Computed values

GaN [P6₃mc, no. 186], 90° 1/3⟨1-100⟩ partial dislocation on the basal plane, slip vector 1/3⟨1-100⟩, slip plane (0001), line sense along ⟨11-20⟩, minimum-energy core found, arrayed dipoles with a core-to-core spacing of 15 Å by DFT-r2SCAN (remark: not checked against measurements) -> smallest Ga-N bond distance at the N core of the dislocation 1.86 Å, max. Ga-N bond length, N core 2.02 Å